{"compound": "gallium aluminum antimonide (Ga4AlSb5)", "space_group": "I-4, tetragonal", "method": "DFT (LDA)", "lowest optical phonon at the zone centre (negative if imaginary) [cm⁻¹]": 68.66}
{"compound": "barium indate", "space_group": "C2/m, monoclinic", "method": "DFT-PBEsol", "lowest optical phonon at the zone centre (negative if imaginary) [cm⁻¹]": 83.89, "mean electronic relative permittivity": 4.600, "long-wavelength refractive index (mean over directions)": 2.145}
{"compound": "strontium selenide (Sr2Se3)", "space_group": "I41md, tetragonal", "method": "PET-OMat-S (machine-learned potential)", "lowest optical phonon at the zone centre (negative if imaginary) [cm⁻¹]": 24.80}
{"compound": "V-Pt-Ag compound VPt2Ag", "space_group": "P4/mmm, tetragonal", "method": "PET-OMat-S (machine-learned potential)", "lowest optical phonon at the zone centre (negative if imaginary) [cm⁻¹]": 80.68}
{"compound": "Li-Mg-Zn-Bi compound Li2MgZnBi2", "space_group": "P-4m2, tetragonal", "system": "on the lattice of Li2MgZnSb2", "method": "PET-OMat-S (machine-learned potential)", "lowest optical phonon at the zone centre (negative if imaginary) [cm⁻¹]": 33.88}
{"compound": "zinc nickel oxide (Zn5NiO6)", "space_group": "C2/m, monoclinic", "system": "+3% shear strain between [100] and [010]", "method": "rigid-ion Morse (force field)", "lowest optical phonon at the zone centre (negative if imaginary) [cm⁻¹]": 150.3}
{"compound": "CdBi2Te2Se2", "space_group": "C2", "method": "DFT-r2SCAN", "lowest optical phonon at the zone centre (negative if imaginary) [cm⁻¹]": 34.90}
{"compound": "hafnium platinum selenide (HfPt2Se6)", "space_group": "R-3, rhombohedral", "system": "on the lattice of HfPt2S6", "method": "r²SCAN+D3(BJ)", "lowest optical phonon at the zone centre (negative if imaginary) [cm⁻¹]": -56.82}
{"compound": "HfTeH2", "space_group": "R3m", "method": "DFT-PBEsol", "lowest optical phonon at the zone centre (negative if imaginary) [cm⁻¹]": 139.1}
{"compound": "lanthanum iron antimonide (La3FeSb)", "space_group": "P4mm, tetragonal", "method": "optB88-vdW", "lowest optical phonon at the zone centre (negative if imaginary) [cm⁻¹]": 45.41}
{"compound": "alpha-SnO", "space_group": "P4/nmm", "system": "-3% uniaxial strain along [110]", "method": "optB88-vdW", "lowest optical phonon at the zone centre (negative if imaginary) [cm⁻¹]": 107.0}
{"compound": "barium strontium germanide (BaSrGe)", "space_group": "F-43m, cubic", "method": "DFT-PBEsol", "lowest optical phonon at the zone centre (negative if imaginary) [cm⁻¹]": 95.83}
{"compound": "beryllium mercury sulfide (BeHgS2)", "space_group": "P-4m2, tetragonal", "method": "DFT-PBEsol", "lowest optical phonon at the zone centre (negative if imaginary) [cm⁻¹]": 65.86}
{"compound": "Mg-Rh-Ag-Ga compound MgRhAgGa", "space_group": "F-43m, cubic", "method": "HSE12s", "lowest optical phonon at the zone centre (negative if imaginary) [cm⁻¹]": 105.7}
{"compound": "NiAs-type NbS", "space_group": "P63/mmc", "system": "+3% biaxial strain in the (10-10) plane, other dimensions held", "method": "MACE-MPA-0 (machine-learned potential)", "lowest optical phonon at the zone centre (negative if imaginary) [cm⁻¹]": 77.87}
{"compound": "Al2BiSbO8", "space_group": "Immm, orthorhombic", "method": "DFT-r2SCAN", "lowest optical phonon at the zone centre (negative if imaginary) [cm⁻¹]": 77.12}